DFT results

MgSc$_5$N$_6$ (magnesium scandium nitride) (C2/m) / GGA-PBEsol / bulk modulus B$_0$: 197 GPa
K2HfNbO6 (Fm-3m) / BEEF-vdW / density of electronic states g(E) within roughly 0.4 eV on either side of the Fermi level: 0.492 states/eV per atom
V$_3$Nb$_2$Cr$_2$ intermetallic (C2/m) / HSE / calculated energy gap: 0.00 eV
Rh2ZnB(110) slab (Cmcm, #63), 13.9-Å-thick slab / r²SCAN / average nearest-neighbor distance: 2.208 Å / z$_{max}$ − z$_{min}$ of the slab's atomic positions: 12.98 Å / smallest interatomic separation: 2.008 Å
ordered HfTa$_{0.5}$Nb$_{0.5}$Ge (Immm), (001) surface plane, 22.0 Å film / r2SCAN+SOC / work function φ: 3.17 eV
Au$_4$CuGa$_2$ intermetallic (Pbam), (110) surface plane, 10.9 Å film / r2SCAN+SOC (remark: doubtful: it includes the strain energy of another functional's geometry) / E$_{surf}$: 0.84 J m-2
Ti3Co2Cu (P-3m1), (10-10) surface, 3.6 Å film / GGA-PBEsol / net magnetic moment μ: 0.00 μB/atom
Zn$_2$In$_2$GaGe (zinc indium gallium germanide) (P1) / GGA-PBEsol / average volume per atom: 19.5 Å³ per atom
Ba$_2$Pd$_6$AuB (barium palladium gold boride) (R-3m), neutral antisite Pd on the Au sublattice, 40-atom cell / r²SCAN / density of electronic states g(E) within roughly 0.4 eV on either side of the Fermi level: 0.264 states/eV per atom
Fe$_2$CrCSn (P4/mmm) / LDA / density of electronic states g(E) within roughly 0.4 eV on either side of the Fermi level: 0.975 states/eV per atom / spin polarization ratio near the Fermi energy: -19.36 % / largest on-site spin moment: 1.199 μB
LaRh$_2$P$_2$ (lanthanum rhodium phosphide) (P3$_2$21), neutral La vacancy, 30-atom cell, from the pure elements / GGA-PBEsol / energy of formation: 3.77 eV
ordered PtS$_{0.5}$Se$_{1.5}$, neutral S vacancy (site 1 of 2) in a sheet, 36-atom cell, from the pure elements / HSE / energy of formation: 2.06 eV
YScAs (yttrium scandium arsenide) (P4/nmm), (101) surface plane, 10.8 Å film / HSE / calculated energy gap: 0.00 eV
Ca3Co2O6 (R-3c), Pt substituting for Co (site 1 of 2), 1 in 8 / r²SCAN / total spin moment m$_s$ of the cell: 11 μB / largest on-site spin moment: 2.831 μB
SrCaAuAsO$_6$ (Cm) / GGA-PBEsol / average volume per atom: 12.8 Å³ per atom
MgCdZn6O8 (P3m1), neutral Zn vacancy (site 1 of 2), 32-atom cell / GGA-PBEsol (remark: doubtful: the moment doesn't fit the electron count, so bands are partly filled on this k-mesh) / total spin moment m$_s$ of the cell: 1.681 μB / largest on-site spin moment: 0.308 μB